DFT results

r2SCAN run on TiNbAl2 [I4/mmm], (101) surface finished: surface energy σ = 2.2 J m-2
r2SCAN run on (10-1) Ni3Cr4O9 surface [C2/c] finished: surface energy σ = 1.7 J m-2
r2SCAN run on Dy8Si8O27 [P2/m], (210) surface (remark: perhaps lowered by a distortion) finished: surface energy σ = 1.3 J m-2
r2SCAN run on MoAlSi [P3212], (11-20) surface finished: surface energy σ = 2.3 J m-2